Simulation summary

the gas-phase dissociative ionization e⁻ + NHtBu → (CH3)2CNH + CH3⁺ + 2 e⁻, parent molecule: tert-butylaminyl radical by r2SCAN-D4//ωB97X-D3(BJ) (remark: not checked against measurements) → thermochemical threshold Eth(0 K) 10.72 eV
gas-phase ion-pair formation e⁻ + Ru(EtCp)Et(CO) → RuEt(CO)⁺ (rearranged) + EtCp⁻ + e⁻ by PBE0-D3(BJ)//ωB97X-D3(BJ) (remark: not checked against measurements; a ground state's spin is unsure) → thermochemical threshold Eth(0 K) 9.42 eV